Simulation summary

r2SCAN+U predicts that BiFeO3 (space group Pm) has an electron occupation of the 6s subshell per bismuth atom of 1.8, a barycentre of the filled part of the Bi 6s band referenced to the valence band edge E_v of -8.42 eV, an electron occupation of the 6p subshell per bismuth atom of 1.4, a barycentre of the filled part of the Bi 6p band referenced to the valence band edge E_v of -3.49 eV, an electron occupation of the 3d subshell per iron atom of 5.7 and a barycentre of the filled part of the Fe 3d band referenced to the valence band edge E_v of -5.27 eV.
DFT (r2SCAN) gives GdYO2 (space group P63/mmc) an electron occupation of the 5d subshell per gadolinium atom of 1.8, a gadolinium 5d band centre (filled states only, Fermi level at zero) of -2.39 eV, an electron occupation of the 4f subshell per gadolinium atom of 7.0, a gadolinium 4f band centre (filled states only, Fermi level at zero) of -5.49 eV, an electron occupation of the 4d subshell per yttrium atom of 1.2 and an yttrium 4d band centre (filled states only, Fermi level at zero) of -5.53 eV.
r2SCAN+rVV10 gives RhTe6Br3 (space group R-3c) an electron occupation of the 4p subshell per bromine atom of 5.4 and a barycentre of the filled part of the Br 4p band referenced to the valence band edge E_v of -2.19 eV.
DFT (r2SCAN) gives Sc2GeSb (space group Cmcm) an electron occupation of the 3d subshell per scandium atom of 1.9, a scandium 3d band centre (filled states only, Fermi level at zero) of -2.00 eV, an electron occupation of the 4s subshell per germanium atom of 1.5, a germanium 4s band centre (filled states only, Fermi level at zero) of -8.78 eV, an electron occupation of the 4p subshell per germanium atom of 3.1 and a germanium 4p band centre (filled states only, Fermi level at zero) of -2.88 eV.
DFT (r2SCAN) gives YCuSn3 (space group Pbcm) an electron occupation of the 5p subshell per tin atom of 2.7 and a tin 5p band centre (filled states only, Fermi level at zero) of -2.69 eV.
DFT (r2SCAN) gives CoSbP (space group P21/c) an electron occupation of the 3p subshell per phosphorus atom of 3.6 and a barycentre of the filled part of the P 3p band referenced to the valence band edge E_v of -4.03 eV.
DFT (r2SCAN) gives La3Mg7Cu4 (space group C2/m) an electron occupation of the 5d subshell per lanthanum atom of 2.9, a lanthanum 5d band centre (filled states only, Fermi level at zero) of -1.68 eV, an electron occupation of the 4f subshell per lanthanum atom of 0.1, a lanthanum 4f band centre (filled states only, Fermi level at zero) of -1.24 eV, an electron occupation of the 3d subshell per copper atom of 9.8 and a copper 3d band centre (filled states only, Fermi level at zero) of -3.09 eV.
r2SCAN+rVV10 gives IrBi2 (space group Pnnm) an electron occupation of the 5d subshell per iridium atom of 8.2, an iridium 5d band centre (filled states only, Fermi level at zero) of -2.48 eV, an electron occupation of the 6s subshell per bismuth atom of 1.8, a bismuth 6s band centre (filled states only, Fermi level at zero) of -11.01 eV, an electron occupation of the 6p subshell per bismuth atom of 3.1 and a bismuth 6p band centre (filled states only, Fermi level at zero) of -3.05 eV.
r2SCAN+U gives Fe4As5O13 (space group P-1) an electron occupation of the 2p subshell per oxygen atom of 5.1 and a barycentre of the filled part of the O 2p band referenced to the valence band edge E_v of -4.20 eV.
DFT (r2SCAN) gives Ti3MoGa2C2 (space group P3m1) an electron occupation of the 4p subshell per gallium atom of 2.2, a gallium 4p band centre (filled states only, Fermi level at zero) of -2.87 eV, an electron occupation of the 2p subshell per carbon atom of 3.3 and a carbon 2p band centre (filled states only, Fermi level at zero) of -4.06 eV.
DFT (r2SCAN) gives Nb4In2CN (space group P-3m1) an electron occupation of the 2p subshell per carbon atom of 3.1, a carbon 2p band centre (filled states only, Fermi level at zero) of -4.72 eV, an electron occupation of the 2p subshell per nitrogen atom of 3.9 and a nitrogen 2p band centre (filled states only, Fermi level at zero) of -6.69 eV.
DFT (r2SCAN) predicts that CsTlGeF6 (space group P312) has an electron occupation of the 4s subshell per germanium atom of 0.5, a barycentre of the filled part of the Ge 4s band referenced to the valence band edge E_v of -7.44 eV, an electron occupation of the 4p subshell per germanium atom of 0.7, a barycentre of the filled part of the Ge 4p band referenced to the valence band edge E_v of -4.51 eV, an electron occupation of the 2p subshell per fluorine atom of 5.6 and a barycentre of the filled part of the F 2p band referenced to the valence band edge E_v of -2.60 eV.
DFT (r2SCAN) predicts that YPdSn (space group Pnma) has an electron occupation of the 5p subshell per tin atom of 3.0 and a tin 5p band centre (filled states only, Fermi level at zero) of -2.62 eV.
DFT (r2SCAN) gives La2Pd2SiP (space group P-6m2) an electron occupation of the 3p subshell per silicon atom of 3.1, a silicon 3p band centre (filled states only, Fermi level at zero) of -2.03 eV, an electron occupation of the 3p subshell per phosphorus atom of 3.8 and a phosphorus 3p band centre (filled states only, Fermi level at zero) of -3.03 eV.
DFT (r2SCAN) gives LiPrGe2 (space group Pnma) an electron occupation of the 5d subshell per praseodymium atom of 2.2, a praseodymium 5d band centre (filled states only, Fermi level at zero) of -2.43 eV, an electron occupation of the 4s subshell per germanium atom of 1.4, a germanium 4s band centre (filled states only, Fermi level at zero) of -8.81 eV, an electron occupation of the 4p subshell per germanium atom of 3.0 and a germanium 4p band centre (filled states only, Fermi level at zero) of -2.86 eV.
DFT (r2SCAN) predicts that SiO2 (space group Pna21) has an electron occupation of the 3p subshell per silicon atom of 0.9, a barycentre of the filled part of the Si 3p band referenced to the valence band edge E_v of -4.51 eV, an electron occupation of the 2p subshell per oxygen atom of 5.2 and a barycentre of the filled part of the O 2p band referenced to the valence band edge E_v of -2.62 eV.